Simulation summary

Task: estimate the PBEsol result for AlLuIn$_2$S$_6$ [#146].
Answer: cell volume per atom 20.9 Å³ per atom

Q: What does MACE-MPA-0 (machine-learned potential) give for TaVCu6Zn4 [I4/mmm] (at 10 GPa)?
A: The cell volume per atom is 12.4 Å³ per atom.

Q: What does r²SCAN give for Al$_2$SrSe$_4$ [#66] (remark: without LO-TO splitting)?
A: The top zone-centre optical mode is 436 1/cm.

Q: What does HSE06 give for ordered CuInS$_{1.5}$Te$_{0.5}$ [#5]?
A: The formation energy is -0.56 eV atom⁻¹.

Q: What does PBEsol give for BaSiTeO$_6$ [#188]?
A: The G$_{Hill}$ is 51.33 GPa, the modulus of elasticity (Hill average) is 133.6 GPa, the elastic tensor component C$_{11}$ is 240.8 GPa, the elastic tensor component C$_{12}$ is 110.4 GPa and the elastic tensor component C$_{13}$ is 54.23 GPa.

Q: What does HSE03 give for In$_2$AgNi$_2$Pd [#65]?
A: The lowest zone-center optical phonon frequency (negative if imaginary) is 27.49 1/cm.

Q: What does r²SCAN give for N$_2$H$_8$AtCl [#216] (pressure: 6 GPa)?
A: The lowest zone-center optical phonon frequency (negative if imaginary) is 116.8 1/cm, the orientationally averaged electronic relative permittivity ε$_r$,∞ is 3.472, the isotropically averaged refractive index n(λ → ∞) is 1.863 and the optical birefringence (extraordinary minus ordinary) is 0.000.

Task: estimate the optB86b-vdW result for Bi$_3$AuPt [#11].
Answer: formation energy -0.13 eV atom⁻¹

Q: What does r²SCAN give for Nb$_4$WTa [#65] (remark: without LO-TO splitting)?
A: The top zone-centre optical mode is 214 1/cm.

Task: estimate the LDA result for alpha-As2Te3 [C2/m] (-3% uniaxial strain along [001]).
Answer: calculated band gap 0.22 eV
When unstrained As2Te3 (monoclinic, C2/m) is measured, the band gap is 1.0 eV (0 K).

Task: estimate the MEAM (force field) result for Pt$_2$Mo [#71] (remark: without LO-TO splitting).
Answer: top zone-centre optical mode 210 1/cm

Q: What does HSE06 give for Nb$_2$V$_2$CN$_3$ [#25] (remark: doubtful: it includes the strain energy of another functional's geometry)?
A: The formation energy is -0.95 eV atom⁻¹.